DFT results

In vacancy in the interfacial region between Al2O3 and the As-terminated In0.5Ga0.5As(001) substrate, 8.4 Å into In0.5Ga0.5As from interface 2, lower As-terminated (001) In0.5Ga0.5As against Al2O3, site bonded to 4 As by r²SCAN (remark: one site in one model; the defect moves or rebonds away from this site; not converged with the cell's size; a broken-symmetry spin state; the same calculation in HSE06 missed its lab check) -> defect effective U parameter centered on charge state 0 -0.57 eV
gallium vacancy in the vicinity of the interface between a pseudomorphic Al0.25Ga0.75N layer and GaN(0001), 3.5 Å into Al0.25Ga0.75N from interface 2, N-face GaN (000-1) / Al0.25Ga0.75N, 4-fold N coordination by r²SCAN (remark: one site in one model; the same calculation in HSE06 missed its lab check) -> defect effective U parameter centered on charge state -1 0.37 eV, defect effective U parameter centered on charge state -2 0.38 eV
Si on C's site near the interface of nitrided SiO2 on the polar faces of 4H-SiC, 3.1 Å into the 4H-SiC from interface 2, the C face, (000-1), of 4H-SiC against nitrided SiO2, at a site bonded to 4 Si by r²SCAN (remark: one site in one model; not converged with the cell's size; a broken-symmetry spin state; the same calculation in HSE06 missed its lab check) -> defect effective U parameter centered on charge state +1 0.32 eV
interstitial O2 molecule in a-GaZnO with Ga:Zn = 5:1, void-adjacent site where it sits as triplet O2 in charge state 0, neither O bonded to a metal by DD-PBE0 (remark: a learned potential made the glass; not checked against measurements, and a related check on crystals missed; one site in one model) -> effective correlation energy U -0.17 eV
substitutional germanium (Ge_Hf) near the interface in an amorphous HfO2-on-SiO2 stack, both layers amorphous, 0.1 Å from interface 2 in a-HfO2, coordinated by 7 O by HSE06 (remark: one site in one model; includes a wider rearrangement of the stack; not converged with the cell's size; this method missed its lab check) -> defect effective U parameter centered on charge state -1 -1.02 eV
substitutional scandium (Sc_Hf) near the interface in an amorphous HfO2-on-InGaZn4O7 stack, both layers amorphous, 0.7 Å from interface 1 in a-HfO2, coordinated by 5 O by HISS (remark: one site in one model; involves a charge at which the stack's own anions bond to each other; the same calculation in HSE06 missed its lab check) -> defect effective U parameter centered on charge state 0 -0.19 eV
W_Hf near the a-HfO2/monolayer WSe2 interface, 3.4 Å from interface 1 in a-HfO2, coordinated by 6 O by r2SCAN+rVV10 (remark: one site in one model; the same calculation in HSE06 missed its lab check) -> defect effective U parameter centered on charge state +1 0.66 eV, defect effective U parameter centered on charge state 0 0.66 eV
interstitial H near the interface of HfO2/SiO2 on Si(110), 0.6 Å into the Si from interface 1, the upper (110) face of Si against SiO2, bonded to 1 Si at charge +1, bonded to 1 Si at charge -1 by HSE06 (remark: one site in one model; its depth differs with its charge; this method missed its lab check) -> defect effective U parameter centered on charge state 0 -0.73 eV
Ga_As defect near the interface between Al2O3 and As-terminated GaAs(001), 1.5 Å into the GaAs from interface 2, the lower As-terminated (001) face of GaAs against Al2O3, at a site bonded to 1 Al + 1 As + 2 Ga by r²SCAN (remark: one site in one model; includes a wider rearrangement of the stack; the same calculation in HSE06 missed its lab check) -> defect effective U parameter centered on charge state -1 0.29 eV
H_i near the SiO2/GaN interfaces (polar faces of GaN), 1.5 Å into the amorphous SiO2 from interface 1, the Ga face, (0001), of GaN against SiO2, bonded to 1 O at charge +1, bonded to 1 Ga at charge -1 by HSE06 (remark: one site in one model; the H stays a proton, with its electrons on the stack's own atoms; this method missed its lab check) -> defect effective U parameter centered on charge state 0 -0.86 eV
substitutional zinc (Zn_Al) near the interface in an amorphous Al2O3-on-InGa3Zn2O8 stack, both layers amorphous, 0.7 Å from interface 1 in a-Al2O3, coordinated by 6 O by HISS (remark: one site in one model; involves a charge at which the stack's own anions bond to each other; not converged with the cell's size; the same calculation in HSE06 missed its lab check) -> defect effective U parameter centered on charge state 0 -0.06 eV
O_i near the amorphous SiO2/amorphous InGaZnO4 interface, model 2, at a depth of 4.0 Å in amorphous InGaZnO4 from interface 2, first shell of 2 In + 1 Zn for defect charge +2 and 2 In + 1 Zn for -2 by HSE06 (remark: one site in one model; the defect moves or rebonds away from this site; this method missed its lab check) -> defect effective U parameter centered on charge state +1 0.76 eV
interstitial H near the interface of HfO2 on Si(001), 0.1 Å into the amorphous HfO2 from interface 2, the lower (001) face of Si against HfO2, bonded to 2 Si at charge +1, bonded to 1 Si at charge -1 by HSE06 (remark: one site in one model; its rebonding leaves an atom further out short of a bond; this method missed its lab check) -> defect effective U parameter centered on charge state 0 -0.55 eV
O vacancy close to the SiO2/Al0.25Ga0.75N interface for the two polar orientations of Al0.25Ga0.75N, a-SiO2/Al0.25Ga0.75N(000-1) N-face, interface 2, 5.8 Å into the a-SiO2, site bonded to 2 Si by HISS (remark: one site in one model; a nearby site is lower; a lower state of another sort isn't counted; not converged with the cell's size; the same calculation in HSE06 missed its lab check) -> defect effective U parameter centered on charge state +1 -0.24 eV
germanium vacancy close to the interface between SiO2 and Si0.75Ge0.25(001) strained to the Si lattice constant, z = 4.7 Å into Si0.75Ge0.25, with z = 0 at interface 2, site surrounded by 1 Ge and 3 Si nearest neighbours by HISS (remark: one site in one model; a nearby site is lower; a lower state of another sort isn't counted; the defect moves or rebonds away from this site; not converged with the cell's size; the same calculation in HSE06 missed its lab check) -> defect effective U parameter centered on charge state 0 0.19 eV, defect effective U parameter centered on charge state -1 0.77 eV
interstitial oxygen in amorphous indium gallium zinc oxide (In:Ga:Zn = 3:2:1), at a site where it sits at charge 0 as a peroxide ion, one O bonded to In at 2.11, 2.34 and 2.56 Å, the other O to In at 2.17, 2.26 and 2.31 Å by DD-PBE0 (remark: a learned potential made the glass; not checked against measurements, and a related check on crystals missed; a single hole may be bound too weakly; one site in one model; a lower form exists; includes a lasting rearrangement of the glass) -> effective correlation energy U -0.49 eV